SiHCl3 adsorbed on a free monolayer of h-BN, coverage 0.74 per nm², intact by r²SCAN+rVV10 => adsorption-induced deformation energy of the surface 0.00 eV, molecular deformation energy on adsorption 0.00 eV, interaction energy between the deformed adsorbate and the deformed surface -0.36 eV, nonlocal vdW term of the adsorption energy -0.24 eV, ΔZPE_ads 0.01 eV, ω_max of the adsorbate (harmonic) 2303 cm-1
GaMe3 adsorbed on hydroxylated monoclinic ZrO2(-111), with 2.3 terminal OH, 2.3 bridging OH and 2.3 H2O per nm², molecular adsorption, coverage 0.75 nm⁻² by r²SCAN+rVV10 (remark: a bond of the surface opens) => adsorption-induced deformation energy of the surface 0.57 eV, molecular deformation energy on adsorption 0.31 eV, interaction energy between the deformed adsorbate and the deformed surface -2.01 eV, nonlocal vdW term of the adsorption energy -0.40 eV